{"compound": "Zn4AuRh3", "space_group": "Pmmm", "method": "OFR2", "N(E) within ~0.4 eV of EF [states/eV per atom]": 0.361}
{"compound": "RbO8 (100)", "space_group": "C2/m", "system": "14.0 Å film", "method": "HSE06 hybrid DFT", "calculated energy band gap [eV]": 0.00}
{"compound": "ordered W0.25Mo0.75S1.5Te0.5", "space_group": "Pm", "method": "revM06", "calculated maximum gap around the Fermi energy [eV]": 2.744, "calculated electronic gap between occupied and empty levels [eV]": 2.744}
{"compound": "ZnCu5Pt2", "space_group": "Pbam", "system": "neutral Zn_Pt, 32-atom cell", "method": "HSE06 hybrid DFT", "N(E) within ~0.4 eV of EF [states/eV per atom]": 0.177}
{"compound": "Mo2KO2Cl7", "space_group": "C2/c", "method": "HSE06 hybrid DFT", "a-axis length [Å]": 11.36, "b lattice parameter [Å]": 11.97, "unit cell dimension c [Å]": 10.64, "interaxial angle β in the conventional cell [deg]": 108.1}
{"compound": "FeYb2S4", "space_group": "I41/amd", "system": "Cu_Fe, 1 in 4", "method": "DFT (PBEsol)", "remark": "doubtful: the run may have ended in a false, metastable or unconverged electronic or spin state", "average distance from the dopant site to its 4 nearest neighbors [Å]": 2.304, "volume change per atom [%]": -0.541}
{"compound": "cryolite-type ScNa3F6 (001)", "system": "8.1 Å film", "method": "HISS", "calculated energy band gap [eV]": 9.29}
{"compound": "beta-GaSe", "space_group": "P63/mmc", "system": "Cr_Ga, 1 in 16", "method": "r2SCAN+D3(BJ)", "a-axis length [Å]": 3.768, "unit cell dimension c [Å]": 15.98, "average distance from the dopant site to its 4 nearest neighbors [Å]": 2.447, "volume change per atom [%]": -0.167}
{"compound": "MoLuO4Cl (010)", "space_group": "P-1", "system": "11.9 Å film", "method": "DFT-LDA", "ionisation energy [eV]": 8.23}
{"compound": "MnKCl3", "space_group": "P-1", "system": "neutral V_Cl (site 1 of 3), 30-atom cell", "method": "DFT (PBEsol)", "calculated maximum gap around the Fermi energy [eV]": 1.662, "calculated electronic gap between occupied and empty levels [eV]": 0.039}
{"compound": "Fe2Si", "space_group": "P-3m1", "system": "Ru_Fe (next to 8 Fe), 1 in 24", "method": "DFT (PBEsol)", "N(E) within ~0.4 eV of EF [states/eV per atom]": 0.717, "spin polarization P close to the Fermi level [%]": 17.52, "net spin magnetization integrated over the cell [μB]": 22.77, "largest on-site spin moment [μB]": 2.569}
{"compound": "ScYO3 (10-11)", "space_group": "R-3", "system": "18.2 Å film", "method": "DFT (PBEsol)", "E_vac − E_CBM [eV]": 1.43}
{"compound": "La3NPBi", "space_group": "P21/m", "method": "r2SCAN meta-GGA", "a-axis length [Å]": 9.105, "b lattice parameter [Å]": 4.379, "unit cell dimension c [Å]": 9.714, "D_calc [g/cm3]": 5.923, "average nearest-neighbour interatomic distance [Å]": 2.639, "interaxial angle β in the conventional cell [deg]": 103.8}
{"compound": "ordered BeSe0.5Te0.5 (110)", "space_group": "I-42d", "system": "11.4 Å film", "method": "HSE06 hybrid DFT", "calculated energy band gap [eV]": 2.76}
{"compound": "YBiC3N6", "space_group": "R3c", "method": "HSE06 hybrid DFT", "enthalpy of mixing ΔH_mix from the R-3c end members Y2C3N6 and Bi2C3N6 [meV atom⁻¹]": -3.727}
{"compound": "Rh4Al", "space_group": "I4/m", "system": "(110) surface, 16.9 Å film", "method": "PET-OMAD-S (machine-learned potential)", "γ_surf [J/m2]": 2.65}